| Formula | Symmetry | Case | Method | Remark | Result |
|---|---|---|---|---|---|
| monoclinic HfO2 | P21/c | Ta on Hf's site, net spin 1 μB at charge 0 and 2 μB at charge -1 | HISS | - | mass-weighted displacement ΔQ between the charge states (0/-1) 1.50 amu^½ Å; largest displacement of an atom between the charge states (0/-1) 0.11 Å |
| β-N4Si3 | - | rhodium dopant on a silicon site, total spin moment of 1 μB in the -4 charge state and 0 μB in the -5 charge state | HSE06 hybrid DFT | an unsure charge correction | mass-weighted displacement ΔQ between the charge states (-4/-5) 2.06 amu^½ Å; largest displacement of an atom between the charge states (-4/-5) 0.17 Å |